harmonic transition-state theory on r2SCAN+rVV10//rev-vdW-DF2 run on the reaction CNH2* → NH2* + C* on Al-terminated Al3Ta(110) (remark: the same calculation in rev-vdW-DF2 missed its lab check on barriers; a lower minimum than the products' lies just after the saddle) finished: log10 of the backward rate constant in s⁻¹ (300 °C, per site at unit coverages) = -0.4
LC-ωPBE run on near-interface Si dangling bond with two Si and one Ge back-bonds in the HfO₂/SiO₂/Si-strained Si₀.₇₅Ge₀.₂₅(001) stack, 0.4 Å into the Si0.75Ge0.25 from interface 1, the upper (001) face of Si0.75Ge0.25 against SiO2, total charge 0, reaction: Si• + H2O → Si-OH + H (remark: one path at one site in one model; the released atom ends up bonded, not free; the start differs between HSE06 and r2SCAN; not checked against measurements) finished: forward barrier = 1.14 eV
r2SCAN run on a-In–Ga–Zn–O with cation ratio In:Ga:Zn = 4:2:3, H atom (of a hydroxyl; nearest O at 0.971 and 1.99 Å; its O has Zn at 1.93 Å (which has 4 O), Zn at 2.02 Å (5 O), Zn at 2.38 Å (5 O)) at interstitial H (charge -1; as a hydroxyl; nearest metals Zn at 2.4 Å, Zn at 2.4 Å, Ga at 2.5 Å, Zn at 2.6 Å and Ga at 2.8 Å) (remark: such values missed their lab check, which had only other elements; a learned potential made the glass; it may ionize in a larger cell; metals trap two of the electrons, and in HSE06 such forms are almost never as stable as charge +1) finished: quadrupole coupling C_Q of ²H = 0.271 MHz, field-gradient asymmetry η = 0.07
HSE06 on r2SCAN geometries run on a-In–Ga–Zn–O with cation ratio In:Ga:Zn = 10:1:1, Zn atom (bonded to 4 O at 1.90 to 2.01 Å), quenched sample no. 1, free of defects (remark: such values missed their lab check; a learned potential made the glass; the sign means little, as η is near 1) finished: quadrupole coupling C_Q of ⁶⁷Zn = -18.9 MHz
ωB97X-D3(BJ) run on gaseous NCl2, name: nitrogen dichloride finished: Hirshfeld charge on the N atom = -0.09 e, Hirshfeld charge on each Cl atom = 0.04 e, Hirshfeld spin population on the N atom = 0.69, Hirshfeld spin population on each Cl atom = 0.16
LDA run on monoclinic HfO₂ (P21/c), epitaxially strained to the (011) plane of the polar phase at +3% biaxial strain, in its own lowest-energy orientation (remark: not checked against measurements) finished: mean static permittivity (at fixed strain) = 19.1, static permittivity normal to the film (at fixed strain, with its long axis at about 45° to the film's normal, its twofold axis in the film's plane and the normal within its obtuse angle) = 19.7, mean optical permittivity = 5.19, lowest principal static permittivity (at fixed strain) = 16.0, middle principal static permittivity (at fixed strain) = 20.5, highest principal static permittivity (at fixed strain) = 20.6
r2SCAN with semicore states run on a-In–Ga–Zn–O with cation ratio In:Ga:Zn = 2:1:1, O atom (bonded to 2 In, 1 Ga and 1 Zn at 2.04 to 2.11 Å), quenched sample no. 3, free of defects (remark: such values missed their lab check; a learned potential made the glass) finished: quadrupole coupling C_Q of ¹⁷O = 3.15 MHz
scalar-relativistic r2SCAN run on an isolated pair of neutral K and Rb atoms, lowest electronic state found, spin-unrestricted finished: net number of unpaired spins (3.5 Å apart) = 0.00
ωB97X-D3(BJ) run on gaseous SbMe2(NHMe)⁻, doublet, anion of: dimethyl(methylamido)antimony (remark: the ion is at best metastable) finished: highest Hirshfeld spin population on one methyl ligand = 0.14, Hirshfeld spin population on the methylamido ligand = 0.24
r2SCAN+rVV10 run on a free-standing (110) film of 4 cation layers cut from tetragonal (P42/nmc) Hf0.5Zr0.5O2, indexed on a 3.6 × 3.6 × 5.2 Å cell, Hf and Zr in alternate planes, in-plane lattice relaxed, with areas as cut, bare, held to its symmetry (remark: not checked against measurements; keeps its phase only while its symmetry is held) finished: mean bond length of O bound to 2 cations (at the surface) = 2.03 Å, mean Bader charge of O bound to 2 cations (at the surface) = -1.27 e, mean bond length of O bound to 3 cations (at the surface) = 2.11 Å, mean Bader charge of O bound to 3 cations (at the surface) = -1.33 e
r2SCAN+rVV10 run on H₂O on an otherwise clean Ti(0001) surface, molecular adsorbate, areal density 0.84 nm⁻² (remark: the slab's magnetism is unchecked; the slab's magnetism is probably much exaggerated; at best metastable, as a reacted form is lower in r2SCAN+rVV10) finished: work function change on adsorption = -0.46 eV, magnitude of the adsorbate's Hirshfeld spin moment = 0.17 μB
PW6B95-D3(BJ)//ωB97X-D3(BJ) run on the gas-phase oxidative addition Pt(acac)2 + Si2H6 → Pt(SiH3)2(acac)2, acac: acetylacetonate (remark: the same calculation in ωB97M-V missed its lab check on transition metals' reaction enthalpies) finished: reaction enthalpy at 298 K = -77.1 kJ/mol
rev-vdW-DF2//r2SCAN+rVV10 run on clean W(110) surface, etch step O3(g) → 3 O (each on 3 W) (O3 breaking its O-O bond), 1.13 nm² supercell (remark: not checked against measurements) finished: reaction energy (from the separated reactants to the product) = -13.89 eV
LAK on r2SCAN geometries run on amorphous ternary oxide containing indium and zinc in a mole ratio of 1 to 2, metal with a share of the trapped electrons at an O vacancy (charge 0) (remark: such values missed their lab check, which had only other elements; a learned potential made the glass; some sites may ionize in a larger cell; some sites aren't minima in HSE06; some sites include a lasting rearrangement of the glass) finished: size of the quadrupole coupling C_Q of ¹¹⁵In (mean over the 3 sites where it's bonded to 5 O) = 155 MHz
ωB97M-V//ωB97X-D3(BJ) run on Cl atom elimination from IrCl₂ upon gas-phase electron capture to leave the IrCl⁻ anion (remark: not checked against measurements; a ground state's spin is unsure) finished: thermochemical threshold energy at 0 K = 2.16 eV
harmonic transition-state theory on optB88-vdW//rev-vdW-DF2 run on the reaction cyclo[C(CH2CH3)(SiCl)CHCHCHCH]* → (EtCp)* + SiCl* on Si-terminated NiSi2(111) (remark: the same calculation in rev-vdW-DF2 missed its lab check on barriers; no saddle, as the path falls straight to the products) finished: log10 of the forward rate constant in s⁻¹ (200 °C) = 10.1, log10 of the forward rate constant in s⁻¹ (300 °C) = 10.8, log10 of the forward rate constant in s⁻¹ (400 °C) = 11.3, log10 of the backward rate constant in s⁻¹ (300 °C, per site at unit coverages) = 10.0
HSE06 run on oxygen vacancy near the a-SiO₂/a-InGaZnO₄ interface, site in the amorphous InGaZnO₄ film, 6.4 Å off interface 1, bonds to 1 gallium, 1 indium and 1 zinc (remark: one site in one model) finished: net spin moment (charge state +2) = 0.00 μB, shortest distance across the vacancy, Ga-Zn (charge state +2) = 3.19 Å
a collision-limit estimate on r2SCAN-D4//PBE0-D3(BJ) run on gas-phase reaction Ru(CO)3 → Ru(CO)2 + CO (remark: not checked against measurements; a ground state's spin is unsure) finished: log10 of an upper bound on the high-pressure rate constant in s⁻¹ (200 °C) = -3.1, log10 of an upper bound on the high-pressure rate constant in s⁻¹ (300 °C) = 0.5, log10 of an upper bound on the high-pressure rate constant in s⁻¹ (400 °C) = 3.0
r2SCAN-D4/SMD//B3LYP-D4 run on HF-aided reaction of liquid water with SiH(SiH₃)₂-Cl (a cluster model of silicon after a halogen etch) that breaks the Si-Cl bond, 1 M etchant, 3 more waters treated explicitly, associative channel (remark: this method missed its lab check; the change with temperature is unreliable; rough, as its top isn't a saddle) finished: log10 of the Eyring rate per bond in s⁻¹ (80 °C, 1 mol/L of etchant) = 5.9
r2SCAN run on wurtzite GaN (P63mc), F on N's site next to P on N's site, charge +2 (remark: such values missed their lab check) finished: initial-state N 1s binding-energy shift from the perfect crystal (mean over 2 atoms 3.5 Å from the defect's centre) = 0.98 eV, initial-state N 1s binding-energy shift from the perfect crystal (one atom 3.9 Å from the defect's centre) = 0.98 eV, initial-state N 1s binding-energy shift from the perfect crystal (mean over 2 atoms 4.1 Å from the defect's centre) = 0.92 eV, initial-state N 1s binding-energy shift from the perfect crystal (mean over 2 atoms 4.5 Å from the defect's centre) = 0.88 eV
CCSD(T)//PBE0-D3(BJ) run on gas-phase reaction In(dmap) → In + dmap, dmap: 1-dimethylamino-2-propoxo (remark: not checked against measurements; spin-orbit coupling is treated only roughly) finished: bond dissociation enthalpy at 298 K = 385.0 kJ/mol
harmonic transition-state theory on RPBE//rev-vdW-DF2 run on reaction Al(iPr-amd)I* → Al(iPr-amd)* + I* on Al/Ni-terminated NiAl(110), iPr-amd: N,N'-diisopropylacetamidinate finished: log10 of the backward rate constant in s⁻¹ (300 °C, per site at unit coverages) = 8.6
optB88-vdW//rev-vdW-DF2 run on CO₂_ads on iridium (111) (remark: the same calculation in rev-vdW-DF2 missed its lab check) finished: adsorption energy (negative if bound) = -0.22 eV, formation energy (against H2O(g), CH4(g) and H2(g)) = 1.65 eV
transition-state theory on r2SCAN+rVV10 run on SiOCH, modeled as methylated amorphous SiO₂ with 2.8 Si-CH₃ and 1.4 OH per nm², reaction Ru(tmm)(CO)3 → Ru(tmm)(CO)2* + CO (Ru(tmm)(CO)3 = tricarbonyl(trimethylenemethane)ruthenium) at a full inhibitor layer of butyltrihydroxysilane (bound by Si(nBu)(OH)3 → SiC4H11O3* + H*; 2.8 per nm²), lateral cell area 1.45 nm², under 10 Pa of gas (remark: not checked against measurements; a surface atom is drawn up, over an unknown barrier; an unconfirmed saddle; one patch of a glass that a learned potential made; the slab may have a lower form; with estimated vibrations) finished: log10 of the net rate per site in s⁻¹, ignoring competing reactions (150 °C) = -19.6, log10 of the net rate per site in s⁻¹, ignoring competing reactions (250 °C) = -16.0, log10 of the net rate per site in s⁻¹, ignoring competing reactions (350 °C) = -13.5